Simulation summary

| Compound | Symmetry | Theory | Remark | Result |
|---|---|---|---|---|
| TaSiC2 | R3m | PET-OMat-S (machine-learned potential) | - | lowest optical phonon frequency at Γ (imaginary shown as negative) 143.6 cm^-1 |
| 4H-BaSrMn2O6 | - | PBEsol | not the ground state | total magnetic moment per atom 0.60 μB per atom |